## BaAg3Ge (barium silver germanide) (No. 107)
DFT (r2SCAN) results
average Bader volume per Ba atom: 26.9 Å³
average Bader volume per Ag atom: 23.3 Å³
average Bader volume per Ge atom: 22.6 Å³

## C9H6N2O5 (No. 2)
r²SCAN+rVV10 results
average Bader volume per C atom: 7.7 Å³
average Bader volume per H atom: 4.9 Å³
average Bader volume per O atom: 16.7 Å³
average Bader volume per N atom: 12.9 Å³

## LaNb7O12 (lanthanum niobium oxide) (No. 14)
DFT (r2SCAN) results
average Bader volume per La atom: 19.4 Å³
average Bader volume per Nb atom: 11.4 Å³
average Bader volume per O atom: 12.5 Å³

## CeP (cerium phosphide) (No. 225)
r²SCAN+rVV10 results
average Bader volume per Ce atom: 21.0 Å³
average Bader volume per P atom: 30.3 Å³

## Mg4Hf intermetallic (No. 139)
DFT (r2SCAN) results
average Bader volume per Mg atom: 17.2 Å³
average Bader volume per Hf atom: 40.9 Å³

## Cs3AcO3 (cesium actinium oxide) (No. 74)
r²SCAN+rVV10 results
average Bader volume per Cs atom: 36.3 Å³
average Bader volume per Ac atom: 25.6 Å³
average Bader volume per O atom: 18.3 Å³

## TlAc3O3 (C2/m)
r²SCAN+rVV10 results
average Bader volume per Tl atom: 46.0 Å³
average Bader volume per Ac atom: 25.9 Å³
average Bader volume per O atom: 16.8 Å³

## Nb3WSe2S6 (Imm2)
r²SCAN+rVV10 results
average Bader volume per Nb atom: 12.8 Å³
average Bader volume per W atom: 13.7 Å³
average Bader volume per Se atom: 24.9 Å³
average Bader volume per S atom: 22.7 Å³

## MgAg6Zn12 intermetallic (No. 166)
DFT (r2SCAN) results
average Bader volume per Mg atom: 5.7 Å³
average Bader volume per Ag atom: 19.2 Å³
average Bader volume per Zn atom: 14.7 Å³

## LiHo3Ge2O8F2 (C2/c)
DFT (r2SCAN) results
average Bader volume per Li atom: 3.5 Å³
average Bader volume per Ho atom: 12.6 Å³
average Bader volume per Ge atom: 7.6 Å³
average Bader volume per O atom: 13.8 Å³
average Bader volume per F atom: 13.5 Å³

## Ti5FeZn4 intermetallic (No. 123)
DFT (r2SCAN) results
average Bader volume per Ti atom: 11.6 Å³
average Bader volume per Fe atom: 17.1 Å³
average Bader volume per Zn atom: 18.8 Å³

## MnPd3 intermetallic (No. 225)
DFT (r2SCAN) results
average Bader volume per Mn atom: 11.1 Å³
average Bader volume per Pd atom: 16.4 Å³

## Ba4Mn3HfO12 (barium manganese hafnium oxide) (No. 166)
r²SCAN+U results
average Bader volume per Ba atom: 21.8 Å³
average Bader volume per Mn atom: 6.6 Å³
average Bader volume per Hf atom: 9.7 Å³
average Bader volume per O atom: 12.5 Å³

## Sc5PS4 (No. 71)
DFT (r2SCAN) results
average Bader volume per Sc atom: 10.7 Å³
average Bader volume per P atom: 26.5 Å³
average Bader volume per S atom: 24.8 Å³

## Sr3GeS4 (No. 31)
r²SCAN+rVV10 results
average Bader volume per Sr atom: 18.9 Å³
average Bader volume per Ge atom: 21.6 Å³
average Bader volume per S atom: 33.1 Å³

## CaAgBiCl6 (calcium silver bismuth chloride) (No. 163)
r²SCAN+rVV10 results
average Bader volume per Ag atom: 19.9 Å³
average Bader volume per Ca atom: 13.1 Å³
average Bader volume per Bi atom: 20.3 Å³
average Bader volume per Cl atom: 31.3 Å³